Simulation summary

Si0.5Ge0.5(100), with OH on each dimer's Si and H on its Ge, on alternate sides of the row, band of the Si-O stretch of OH bonded to Si (mixed with the bend of OH bonded to Si; motion of the slab's own bonds; the lower in wavenumber of 2 such; 4 modes per cell), 1.2 nm² cell / rev-vdW-DF2 (remark: not checked against measurements; one random arrangement of the alloy) / integrated IR absorption intensity per cell, polarised along the surface normal: 260 km/mol
Br_S defect in a free-standing 2H-WS$_{2}$ monolayer / rev-vdW-DF2 (remark: a further charge may be stable) / stable defect charge q (E$_{F}$ = midgap): 1 e
an isolated pair of neutral H and Lu atoms, lowest electronic state found, spin-unrestricted / scalar-relativistic r2SCAN / net unpaired electron count at an internuclear distance of 0.3 Å: 2 / net unpaired electron count at an internuclear distance of 0.35 Å: 2 / net unpaired electron count at an internuclear distance of 0.4 Å: 2 / net unpaired electron count at an internuclear distance of 0.45 Å: 2 / net unpaired electron count at an internuclear distance of 0.5 Å: 2 / net unpaired electron count at an internuclear distance of 0.6 Å: 0.00
the gas-phase reaction Al(iPr-amd)I2 → Al(CH3CH(CH3)NC(CH3)NCHCH3)I2 + CH3, iPr-amd: N,N'-diisopropylacetamidinate / optB88-vdW//PBE0-D3(BJ) (remark: not checked against measurements) / molar reaction enthalpy at 298 K: 300.7 kJ/mol
gas-phase dissociation Hf(OMe)2 → Hf(OMe) + OCH3 / ωB97M-V//ωB97X-D3(BJ) (remark: not checked against measurements) / BDE(0 K): 5.12 eV
non-crystalline InGaZnO$_{4}$, O atom (bonded to 3 In and 1 Zn; to 2 In, 1 Ga and 1 Zn without the defect; 2.05 Å from the defect) at an O vacancy (charge +2; the missing O was bonded to 3 In; nearest metals In at 2.1 Å, In at 2.2 Å, In at 2.2 Å, Zn at 3.0 Å and In at 3.2 Å) / HSE06 on r2SCAN geometries (remark: such values missed their lab check; a learned potential made the glass) / ¹⁷O C_Q: 2.66 MHz
the reaction SiH2* → SiH* + H* on Ni/Si-terminated NiSi(010) (axes b < a < c) / harmonic transition-state theory on r2SCAN+rVV10//rev-vdW-DF2 (remark: the same calculation in rev-vdW-DF2 missed its lab check on barriers; the saddle has no imaginary mode on a rigid slab) / log10(k$_{f}$/s⁻¹) at 200 °C: 11.1 / log10(k$_{f}$/s⁻¹) at 300 °C: 11.4 / log10(k$_{f}$/s⁻¹) at 400 °C: 11.6 / log10 of the reverse rate constant in s⁻¹ at 300 °C, per site at unit coverages: 10.0
a-InGaZnO (In:Ga:Zn = 3:2:1), O atom (neighbours Ga at 1.82 Å (which has 3 O), In at 2.12 Å (5 O), In at 2.24 Å (6 O); 2.9 Å from the defect) at an O vacancy (charge +1; the missing O was bonded to 1 In and 2 Ga; nearest metals Ga at 1.8 Å, Ga at 2.1 Å, In at 2.6 Å, Ga at 3.3 Å and Zn at 3.6 Å) / LAK on r2SCAN geometries (remark: a learned potential made the glass; it may ionize in a larger cell; this form is never the stable one in HSE06) / s-orbital spin population in the atom's PAW sphere: 0.006 electrons / p-projected spin density integrated over the atomic PAW sphere: 0.062 electrons
the gas-phase ion-pair formation e⁻ + Si(nPr)Cl → SiCl⁻ + nPr⁺ (rearranged) + e⁻ / CCSD(T)//ωB97X-D3(BJ) (remark: not checked against measurements) / thermochemical threshold at 0 K: 9.03 eV
monolayer of MoS2, then modified (added O: 0.7 per nm²), recoil ejection of O from the surface, kick along the outward normal to the O atom, which has 1 O-S bond to the surface and is outermost, 1.40 nm² cell at 0 K / r2SCAN / d(O–S) for the bond to the surface before the kick: 1.47 Å / initial Bader charge of the O recoil atom: -1.19 e / mean Bader charge ⟨q_S⟩ of its bonding partners before the recoil: 0.61 e
the reactant complex of the gas-phase reaction CH3C(O)OH + Si(NH2)(OSiH3)3 → NH3 + Si(OSiH3)3(OC(O)(CH3)), singlet; second reactant: a molecular model of an amino group on oxide; surface modeled: silicon oxynitride / ωB97X-D3(BJ) / distance between the H and O atoms whose bond is broken in the reaction: 1.00 Å / H-O MBO (bond broken on reaction): 0.89 / distance between the Si and N atoms whose bond is broken in the reaction: 1.74 Å / Si-N MBO (bond broken on reaction): 1.13 / H–N distance (bond formed in the reaction): 1.77 Å / Mayer bond order of the H–N bond formed in the reaction: 0.13
gas-phase dissociative ionization e⁻ + Cu(OiPr) → Cu⁺ + OiPr + 2 e⁻ / CCSD(T)//ωB97X-D3(BJ) (remark: not checked against measurements) / thermochemical threshold at 0 K: 10.64 eV
gaseous InMe2(Me-amd), name: (N,N'-dimethylacetamidinato)dimethylindium / ωB97M-V//ωB97X-D3(BJ) (remark: not checked against measurements; the ion is at best metastable) / adiabatic electron affinity including structural rearrangement of the anion: -0.37 eV / VDE (rearranged anion): 1.79 eV
rock salt AlN with Mg on 4.17% of the cation sites and Zr on 4.17% of the cation sites, stress-free, one quasi-random Al44Mg2Zr2N48 cell / r2SCAN+rVV10 (remark: not checked against measurements) / a lattice parameter: 4.081 Å
N at a subsurface interstitial site of Rh(110), 1.6 N atoms/nm², most stable site up to 2.15 Å deep / rev-vdW-DF2 / lowest of the three N normal-mode frequencies in a rigid host: 339 cm^-1 / middle of three vibrational eigenfrequencies with only the N atom free to move: 538 cm^-1 / highest of the three vibrational frequencies of N (host atoms fixed): 753 cm^-1
the reaction BH3* + Cl* → BH2* + HCl* on Ru(0001) / r2SCAN+rVV10//rev-vdW-DF2 (remark: not checked against measurements) / energy change of the surface reaction, each species adsorbed on its own: 2.24 eV
amorphous SiO$_{2}$ film surface with an areal OH density of 4.1/nm², reaction O-[C3H9Si]* + RuCp2 → O-Ru(C5H5)* + [C3H9Si]C5H5 (RuCp2 = bis(cyclopentadienyl)ruthenium) at a full inhibitor layer of (dimethylamino)trimethylsilane (bound by SiMe3(NMe2) + H* → SiC3H9* + C2H7N; 2.8 per nm²), less one molecule per cell,, 1.45 nm² cell / rev-vdW-DF2//r2SCAN+rVV10 (remark: not checked against measurements; a higher saddle may lie on the way; an unconfirmed saddle; one patch of a glass that a learned potential made; the slab has a lower form) / apparent activation energy relative to the separated reactants: 3.31 eV / activation energy E$_{a}$ referenced to the adsorbed state: 3.95 eV
AlN:Mg,Si (12.5 and 12.5 cat%, respectively), layered hexagonal structure with the layers fixed flat, stress-free, one quasi-random Al36Mg6Si6N48 cell / r2SCAN+rVV10 / ECN of Al: 4.6 / mean bond length at Al sites: 1.942 Å / ECN of Si: 4.5 / mean bond length at Si sites: 1.838 Å / ECN of Mg: 4.8 / mean bond length at Mg sites: 2.059 Å
gas-phase ligand-exchange reaction CuCl + SiH$_{2}$I$_{2}$ → CuI + SiH$_{2}$ClI / ωB97X-D3(BJ) / new Cu–I bond length in the first product: 2.37 Å / Mayer bond order of the new Cu-I bond in the first product: 1.04 / q$_{Hirshfeld}$(Cu) in product 1: 0.36 e / Si-Cl distance (new bond, second product): 2.04 Å / Si–Cl Mayer bond order in the second product (new bond): 1.18 / partial atomic charge of silicon in the second product (Hirshfeld method): 0.30 e
the reaction SiBr* → Br* + Si* on Mo(110) / harmonic transition-state theory on rev-vdW-DF2 (remark: this method missed its lab check on barriers; the saddle is mainly another motion than the bond's breaking) / log10(k$_{f}$/s⁻¹) at 200 °C: 9.6 / log10(k$_{f}$/s⁻¹) at 300 °C: 10.1 / log10(k$_{f}$/s⁻¹) at 400 °C: 10.4 / log10 of the reverse rate constant in s⁻¹ at 300 °C, per site at unit coverages: 1.4
the second transition state in the aqueous cleavage of the Si-O bond of Si(OSiH3)(OH)2-OSiH3 (a cluster model of SiO2) by H2O2 (keeping its O-O bond), 3 further explicit waters, etchant at 1 mol/L, associative path; at this point: H transfer / B3LYP-D4/C-PCM / internuclear distance of the scissile Si–O bond to the leaving group: 1.854 Å / abs(ν$_{imag}$): 401 cm^-1
H/O/TiN(111) with a full O layer on the next-layer N sites and an H:O ratio of 1:3, H sitting on O, tricarbonyl(trimethylenemethane)ruthenium adsorbed on a full inhibitor layer of trimethoxy(propyl)silane (bound by Si(nPr)(OMe)3 + H* → SiC5H13O2* + CH4O; 1.8 per nm²), less one molecule per cell,, 1.62 nm² cell, gas at 10 Pa / transition-state theory on rev-vdW-DF2//r2SCAN+rVV10 (remark: not checked against measurements; with estimated vibrations) / log10 of the equilibrium site occupancy (fraction of sites) by the intact molecule at 250 °C, neglecting reactions: -7.9
cleavage of nitrogen from surface-bound HCN, with CH and N both staying adsorbed, on tetragonal MoSi$_{2}$(112) terminated by silicon / rev-vdW-DF2 (remark: the surface itself rearranges) / transition-state C–N bond length for the bond being broken: 2.15 Å / magnitude of the TS imaginary frequency with the slab atoms held fixed: 278 cm^-1 / net adsorbate charge at the transition state from Bader analysis: -2.74 e / zero-point vibrational energy correction to the forward reaction barrier: -0.07 eV
β-Si$_{3}$N$_{4}$(0001) with a mixed termination of 6.0 NH$_{2}$ nm⁻² and 6.0 NH nm⁻², etch step (*N)2(*NH)SiH + HF(g) + H2O(g) → (*N)2SiHF···*NH2 + H2O(g) (HF adding across the Si-N back bond (to *NH), with H2O as the proton's relay), 1.50 nm² cell / HSE06-D3(BJ)//r2SCAN+rVV10 with a CCSD(T) cluster correction (remark: not checked against measurements) / E(slab with both reactants co-adsorbed) − E(slab) − ΣE(isolated molecules): -0.99 eV / energy of the separated products relative to the separated reactants: 0.06 eV / relative energy of the adsorbed product state (separated reactants = 0): -0.50 eV / desorption energy E$_{des}$ of the volatile product: 0.56 eV
Si(100)-2×1 passivated with one OH/H pair per dimer, OH aligned along one side of the row, after OH-to-Cl exchange at 3.4 nm⁻², recoil ejection of SiCl from the surface, kick along the outward normal to the group SiCl as a whole, which has 3 Si-Si bonds to the surface and whose Si lies 1.95 Å below the highest atom, 1.18 nm² cell at 0 K, one trajectory after a recoil of 10.19 eV / r2SCAN molecular dynamics / perpendicular kinetic energy E$_{⊥}$ of SiCl at 9.44 fs: 9.20 eV / perpendicular kinetic energy E$_{⊥}$ of SiCl at 19.54 fs: 7.02 eV / perpendicular kinetic energy E$_{⊥}$ of SiCl at 32.53 fs: 4.48 eV / perpendicular kinetic energy E$_{⊥}$ of SiCl at 47.57 fs: 3.07 eV / perpendicular kinetic energy E$_{⊥}$ of SiCl at 65.17 fs: 2.24 eV / perpendicular kinetic energy E$_{⊥}$ of SiCl at 84.97 fs: 1.54 eV
the reaction SiI2CH2CHCH2* → CH2CHCH2* + SiI2* on Si-terminated IrSi(011) (axes b < a < c) / RPBE//rev-vdW-DF2 / transition-state energy relative to the adsorbed reactant: 1.51 eV
porous methylated silica glass (SiCOH) containing two CH3 groups per three Si (modeled by Si$_{27}$C$_{18}$O$_{45}$H$_{54}$), reaction Si-O + HCl → Si-Cl + H-O of one molecule with one Si-O bond, mean over 3 typical bonds / PBE0-D3(BJ) on r2SCAN+rVV10 geometries (remark: the same calculation in r2SCAN+rVV10 missed its lab check on reaction energies; the glass is a bond-switching model) / reaction energy relative to the gas-phase molecule and the pristine glass (negative = exothermic): 0.45 eV
CH adlayer on Al-terminated Al$_{3}$Ta(110), 1.4 nm² cell / r2SCAN+rVV10//rev-vdW-DF2 (remark: not checked against measurements) / E$_{f}$ per adsorbate at 0.7 nm⁻² (average, referenced to CH$_{4}$(g) and H$_{2}$(g)): 1.62 eV / E$_{f}$ per adsorbate at 2.2 nm⁻² (average, referenced to CH$_{4}$(g) and H$_{2}$(g)): 1.56 eV / E$_{f}$ per adsorbate at 4.3 nm⁻² (average, referenced to CH$_{4}$(g) and H$_{2}$(g)): 1.66 eV / E$_{f}$ per adsorbate at 6.5 nm⁻² (average, referenced to CH$_{4}$(g) and H$_{2}$(g)): 1.73 eV
unsupported (001) slab of rutile SnO$_{2}$ (space group P42/mnm) containing 8 cation layers, bare / r2SCAN on r2SCAN+rVV10 geometries (remark: not checked against measurements) / surface formation energy (mean of both faces): 2.13 J m⁻² / energy above the bulk P42/mnm rutile phase: 748.9 meV per cation / size of the vacuum-level shift from one face to the other: 0.00 eV
the gas-phase reaction InH2(tBu) → InH2 + tBu / a collision-limit estimate on ωB97M(2)//PBE0-D3(BJ) (remark: not checked against measurements) / log10 of the upper limit to the high-pressure-limit rate constant (s⁻¹) at 200 °C: -6.4 / log10 of the upper limit to the high-pressure-limit rate constant (s⁻¹) at 300 °C: -2.1 / log10 of the upper limit to the high-pressure-limit rate constant (s⁻¹) at 400 °C: 0.9
extra lithium atom in compacted amorphous SiO$_{2}$, charge +1, mean over cells / r2SCAN (remark: not checked against measurements; the glass is a bond-switching model) / migration barrier over 10 Å from the lowest-energy site: 0.78 eV
the gas-phase reaction SiMe3(OMe) + H2O → SiMe2(OH)(OMe) + CH4 / ωB97M-V//PBE0-D3(BJ) (remark: not checked against measurements; the barrier from the reactants' complex may be much higher) / enthalpy of activation, ΔH‡, at T = 298 K for a single step, with separated reactants as the zero of enthalpy: 177.8 kJ/mol / activation Gibbs energy ΔG‡ at 298 K and 1 bar for a single step, with separated reactants as the zero of energy: 224 kJ/mol / activation Gibbs energy ΔG‡ at 500 K and 1 bar for a single step, with separated reactants as the zero of energy: 256 kJ/mol / activation Gibbs energy ΔG‡ at 700 K and 1 bar for a single step, with separated reactants as the zero of energy: 288 kJ/mol